DFT results

Task: estimate the GGA-PBE result for tetragonal GeSi6Sn (P-42m) (remark: without LO-TO splitting).
Answer: highest phonon wavenumber at q = 0 (without LO–TO splitting) 455 1/cm

Task: estimate the GFN1-xTB (tight binding) result for CuPt-ordered AsIn2P (+2% (0001) biaxial strain) (remark: without LO-TO splitting).
Answer: highest phonon wavenumber at q = 0 (without LO–TO splitting) 318 1/cm